Computed values

At the r²SCAN with semicore states level, a Ga atom (bonded to 4 O at 1.84 to 1.90 Å) in reduced-density amorphous InGaZnO4 (ρ = 4.75 g cm⁻³) (defect-free, melt-quenched sample 2) (remark: such values missed their lab check; a learned potential made the glass) shows a gallium-71 quadrupolar coupling C_Q of 16.5 MHz.